Compound, System, Method, Remark, Result
amorphous Ga-Zn oxide (Ga:Zn = 2:1), "Zn atom (bonded to 5 O; 3.65 Å from the defect) at an O vacancy (charge +2; the missing O was bonded to 2 Ga and 1 Zn; nearest metals Ga at 2.0 Å, Ga at 2.3 Å, Zn at 2.5 Å, Ga at 3.1 Å and Ga at 3.4 Å)", LAK on r2SCAN geometries, "such values missed their lab check; a learned potential made the glass; includes a lasting rearrangement of the glass; the sign means little, as η is near 1", quadrupole coupling C_Q of ⁶⁷Zn -23.6 MHz
reactant complex of the gas-phase reaction Hf(MeCp)2(CH3)2 + Si(OH)(CH3)(OSiH3)2 → Hf(OSi(CH3)(OSiH3)2)(MeCp)(CH3)2 + MeCpH, singlet; second reactant: a molecular model of a silanol beside a methyl; surface modeled: a low-k organosilicate; MeCpH: 1-methylcyclopentadiene, ωB97M-V//ωB97X-D3(BJ), not checked against measurements, enthalpy at 298 K relative to the separated reactants -29.5 kJ/mol